cubic TiN in Fm-3m, cubic, freestanding NW (wire axis ∥ [110], D = 0.49 nm), 6 atoms per repeat, as Ti3N3
functional: r2SCAN meta-GGA
remark: magnetic here, unlike the bulk, perhaps spuriously
mean change in bond length on relaxing from the ideal cut: -5.4 %
largest distance between nuclei across the wire: 3.3 Å

cubic Au in Fm-3m, cubic, freestanding NW (wire axis ∥ [110], D = 0.48 nm), 3 atoms per repeat
functional: r2SCAN meta-GGA
mean change in bond length on relaxing from the ideal cut: -2.8 %
largest distance between nuclei across the wire: 2.9 Å

cubic ScAl₃ in Pm-3m, cubic, freestanding NW (wire axis ∥ [100], D = 0.65 nm), 8 atoms per repeat, as Al6Sc2
functional: r2SCAN meta-GGA
mean change in bond length on relaxing from the ideal cut: -2.3 %
largest distance between nuclei across the wire: 5.3 Å